Simulation summary

tetragonal tungsten disilicide, neutral interstitial H atom (Hᵢ), 27 atoms/cell by PBE -> near-Fermi-level density of states (DOS, window half-width ≈ 0.4 eV) 0.155 states/eV per atom
(0001) Re₂Cr surface in P3̄m1, d_slab = 6.6 Å by PW91 (remark: doubtful) -> calculated energy gap 0.0 eV